Calculated properties

HSE06 predicts that a sheet of Bi5SbSe9 (remark: doubtful: it includes the strain energy of another functional's geometry) has an E<sub>mix</sub> (reference: Sb<sub>2</sub>Se<sub>3</sub> and Bi<sub>2</sub>Se<sub>3</sub> sheets of the same type) of -1.659 meV per atom.